First-principles data

Compound  Symmetry  Method  Result  measured
VPd3Pt2  Cmmm  r²SCAN  shortest V–Pt distance 2.68 Å; shortest Pd–Pt distance 2.70 Å; nearest-neighbour spacing d(Pd–Pd) 2.73 Å  -
K2Cu2VTe4  C222  r2SCAN+rVV10  shortest V–Te distance 2.58 Å; shortest Cu–Te distance 2.59 Å; shortest K–Te distance 3.64 Å  -
Cl4Cs2I2Ta  I4/mmm, no. 139  r2SCAN+rVV10  abs(m_spin) on Ta (SOC) 0.54 μ_B; total spin moment (SOC included) 0.98 μB per formula unit  -
Al5Fe10Zn  I422, no. 97  r²SCAN  calculated band gap 0.00 eV  -
CInScTi2  P4/mmm, no. 123  r²SCAN  imaginary part of the interband dielectric function at 3 eV 15; imaginary part of the interband dielectric function at 5 eV 10  -
Na2O12Te4W  C2/c, no. 15  r²SCAN  modulus of rigidity 21.6 GPa; E-modulus 54.8 GPa; Poisson's ratio 0.27; density ρ 5.67 g/cm³; incompressibility K 36.5 GPa; universal anisotropy index A^U 1.3  density 5.66 g/cm³ (X-ray density, X-ray diffraction)
PdCu2  C2/m  r²SCAN  imaginary part of the interband dielectric function at 0.5 eV 42; imaginary part of the interband dielectric function at 0.75 eV 16; imaginary part of the interband dielectric function at 1 eV 20; imaginary part of the interband dielectric function at 1.25 eV 23; imaginary part of the interband dielectric function at 1.5 eV 25; imaginary part of the interband dielectric function at 2 eV 16  -
La2MgTe5Y  Cmc21, no. 36  r2SCAN+rVV10  formation energy -1.60 eV per atom  -